First-principles data

Formula & Case & Theory & Remark & Total energy minus the energies of α-phase bulk (corundum, R-3c) and isolated H2O at 0 K [meV per cation] & Energy of the crystal that it was cut from relative to the bulk α (corundum, R-3c) phase [meV per cation] \\
\hline
free-standing θ-Al2O3(001) slab (C2/m) with 6 cation layers & indices based on a 11.8 × 2.9 × 5.6 Å unit cell, 2×1 supercell, coverage of 1 H2O per 34 Å² on each side & one-shot HSE06 on r²SCAN+rVV10 orbitals and geometries & not checked against measurements & 186.0 & 45.1 \\